First-principles data

With hybrid DFT (HSE06), we obtain for SnZn3 [Pm-3m] (on the lattice of SnNi3) a near-Fermi-level density of states (DOS, window half-width ≈ 0.2 eV) of 0.192 states/eV per atom and a mean Fermi speed of 19.60 10⁵ m/s.